First-principles data

We ran DFT-r2SCAN on a dilute Mo dopant in La2Rh3Sn5 (space group Ibam) (remark: it replaces Rh) and found that its ΔH_sol at saturation is 1.16 eV, its change in volume on solute incorporation is 5.2 Å³ per solute atom and its impurity moment μ_imp is 1.2 μ_B.
When a substitutional magnesium impurity at the indium site complexed with a substitutional zinc impurity at the indium site in cubic In2O3 is calculated with DFT-HSE06, the metastable (0/-1) level relative to the valence band maximum is 2.02 eV, the metastable (0/-1) level's depth below the conduction band minimum is 0.58 eV, the metastable (-1/-2) level relative to the valence band maximum is 1.43 eV and the metastable (-1/-2) level's depth below the conduction band minimum is 1.17 eV.
We ran DFT-HSE06 on a (101) slab of SZr (space group I41md) (terminated by half a layer of S over S and Zr, from the bulk band edges) and found that its valence band maximum below the vacuum level is 4.76 eV.
When an indium-on-sulfur antisite defect in CuAu-ordered CuInS2 is calculated with r2SCAN with HSE06 band edges, the (+1/0) level relative to the valence band maximum is 0.90 eV and the (+1/0) level's depth below the conduction band minimum is 0.23 eV.
When a (0001) slab of BiSbY2 (space group R-3m) (terminated by half a layer of Bi over Y) is calculated with r2SCAN+rVV10, the surface energy per unit area is 1.51 J/m^2.
When a germanium vacancy in Ge2In6O9Pt (space group Fm-3m) is calculated with r2SCAN with HSE06 band edges (remark: further charges may be stable), the unpaired-spin count for q = +2 is 0.00, the unpaired-spin count for q = 0 is 0.00, the unpaired-spin count for q = -3 is 1 and the unpaired-spin count for q = -4 is 0.00.
We ran r2SCAN with HSE06 band edges on a substitutional nickel impurity at the tin site in ilmenite O3SnZn (at the allowed chemical potentials that minimize its formation energy) (remark: further charges may be stable) and found that its defect formation energy of the 0 charge state for E_F at the valence band edge is 1.11 eV, its defect formation energy of the -1 charge state for E_F at the valence band edge is 3.60 eV and its defect formation energy of the -2 charge state for E_F at the valence band edge is 6.37 eV.
We ran DFT-r2SCAN on a (100) slab of Fe5O8 (space group C2/m) (terminated by Fe over 2 O) and found that its sphere-integrated magnetic moment of the topmost iron atoms is 3.35 μ_B.
When a random alloy of RuAl0.733Hf0.267 (space group Pm-3m) is calculated with DFT-r2SCAN, the cell volume per atom is 14.3 Å^3/atom.
When a (111) slab of half-Heusler RhSbTh (terminated by Th over Rh) is calculated with r2SCAN+rVV10, the E_vac − E_F is 2.58 eV.
When a (10-1) slab of MoO3 (space group Pc) (terminated by half a layer of O over 2 O and Mo2O, from the bulk band edges) is calculated with DFT-r2SCAN, the electron affinity is 6.51 eV. Measurements on MoO3 (Pnma) find an electron affinity of 6.4 eV.
We ran r2SCAN with HSE06 band edges on a substitutional magnesium impurity at the aluminum site in Ag2Al2S3Te (space group C2) (at the allowed chemical potentials that minimize its formation energy) (remark: further charges may be stable) and found that its defect formation energy E^f for a mid-gap Fermi level is 0.86 eV.